According to PBE+D3(BJ), Bi₄Sb₂Te₉ (space group No. 12) (+3% (001) biaxial strain) has a distance from Bi to its farthest first-shell neighbor of 3.269 Å and a strain along the (001) plane normal of -3.344 %.

At the PBE+D3(BJ) level, Bi2Sb2Se3Te3 (space group Cm) (-1.5% biaxial strain in the (001) plane) shows a distance from Bi to its farthest first-shell neighbor of 3.185 Å and a strain along the (001) plane normal of 1.442 %.

According to DFT-PBEsol, Bi-IV (+0.5% (100) biaxial strain) has a distance from Bi to its farthest first-shell neighbor of 3.687 Å and a strain along the (100) plane normal of -0.608 %.

At the DFT-r2SCAN level, Ni₃In₂Bi₂ (space group No. 12) (+4.5% (100) biaxial strain) shows a distance from Bi to its farthest first-shell neighbor of 3.197 Å and a strain along the (100) plane normal of -4.744 %.

At the DFT-PBE level, GeBiSbTe₄ (space group No. 3) (-2.4% (001) biaxial strain) shows a distance from Bi to its farthest first-shell neighbor of 3.394 Å and a strain along the (001) plane normal of 2.196 %.

At the PBE+D3(BJ) level, demicheleite-(Br) (BiSBr) (-1% (010) biaxial strain) shows a distance from Bi to its farthest first-shell neighbor of 3.048 Å.

According to PBE+D3(BJ), Bi₂Se₃ (space group No. 62) has a distance from Bi to its farthest first-shell neighbor of 3.386 Å.

At the PBE+D3(BJ) level, BiInTa₂Se₈ (space group No. 3) (pressure: 1.5 GPa) shows a distance from Bi to its farthest first-shell neighbor of 2.906 Å and a volumetric change of -3.765 %.